r2SCAN+D3(BJ)-ATM run on Cd2ZnTe3 (space group Cc, No. 9), (010) facet, 13.5 Å thick (remark: doubtful: it includes the strain energy of another functional's geometry) finished: surface energy = 0.37 J/m2
GGA-PBEsol run on L12 Pt3In (space group Pm-3m, No. 221), (311) facet, 3.6 Å thick finished: surface energy = 1.74 J/m2
PET-OMAD-S (machine-learned potential) run on CaIrSn3 (space group I4mm), (100) surface, 7.1 Å film (remark: doubtful: the cells may differ in a second way, such as a distortion that only some of them made, so their differences needn't come from the stated change) finished: surface energy = 0.71 J/m2
HISS run on Y2Ir3Ga (space group P6_3/mmc, No. 194), (10-10) facet, 14.2 Å thick (remark: doubtful: it includes the strain energy of another functional's geometry) finished: surface energy = 2.09 J/m2
r²SCAN run on Au6Ag5Sn (space group C2/m, No. 12), (010) facet, 13.1 Å thick finished: surface energy = 0.99 J/m2
r²SCAN run on ThPo2Br2 (space group C2/m), (110) surface, 11.8 Å film (remark: doubtful: it includes the strain energy of another functional's geometry) finished: surface energy = 0.20 J/m2
LDA run on BaYAgSe3 (space group Cmcm, No. 63), (110) facet, 4.0 Å thick (remark: doubtful: it includes the strain energy of another functional's geometry) finished: surface energy = 0.83 J/m2
LDA run on Ge2STe (space group P2_1/m, No. 11), (110) facet, 13.1 Å thick (remark: doubtful: it includes the strain energy of another functional's geometry) finished: surface energy = 0.45 J/m2
PET-OMat-S (machine-learned potential) run on Y4Ag3Zn (space group P4/mmm, No. 123), (110) facet, 12.6 Å thick finished: surface energy = 0.88 J/m2
HSE run on V5Ir (space group Cmmm), (100) surface, 4.3 Å film (remark: doubtful: it includes the strain energy of another functional's geometry) finished: surface energy = 3.02 J/m2
HSE03 run on CdHgTe2 (space group P3m1, No. 156), (11-20) facet, 11.5 Å thick (remark: doubtful: it includes the strain energy of another functional's geometry) finished: surface energy = 0.15 J/m2
HSE run on AgCdAlTe3 (space group Cm, No. 8), (010) facet, 6.6 Å thick finished: surface energy = 0.26 J/m2
BEEF-vdW run on Ni6AuZn5 (space group P2/m, No. 10), (001) facet, 18.7 Å thick (remark: doubtful: it includes the strain energy of another functional's geometry) finished: surface energy = 1.45 J/m2
mBEEF run on In2GaPSb2 (space group I-4m2, No. 119), (100) facet, 6.6 Å thick (remark: doubtful: it includes the strain energy of another functional's geometry) finished: surface energy = 0.53 J/m2
LDA run on ZnAl3 (space group C2/m), (010) surface, 7.0 Å film (remark: doubtful: it includes the strain energy of another functional's geometry) finished: surface energy = 1.07 J/m2
GGA-PBEsol run on LaCoSi3 (space group I4mm, No. 107), (100) facet, 6.2 Å thick finished: surface energy = 1.43 J/m2